{"compound": "Mg2Ir4InGe3", "space_group": "P-4m2", "method": "PET-OMat-S (machine-learned potential)", "lowest optical phonon at the zone centre (negative if imaginary) [cm⁻¹]": 25.01}